Compound & Case & Method & Remark & Reverse activation energy relative to the separately adsorbed products [eV] \\
\hline
HCOOH* → COOH* + H* step on the (10-15) facet of Ru precovered with 0.6 p-cymene per nm² & 1.69 nm² cell, cymene: p-cymene & r2SCAN+rVV10//rev-vdW-DF2 & the same calculation in rev-vdW-DF2 missed its lab check on clean surfaces' barriers; the search may have missed a lower arrangement of the layer & 1.08 \\
SiH3Cl* → SiH2Cl* + H* elementary reaction on Si-terminated IrSi ((011) facet, axes b < a < c) with an Ir precoverage of 19.1 per nm² & surface cell area 1.57 nm² & optB88-vdW//rev-vdW-DF2 & the same calculation in rev-vdW-DF2 missed its lab check on clean surfaces' barriers; an adsorbed state may be short-lived; the saddle is mainly another motion than the bond's breaking & 2.08 \\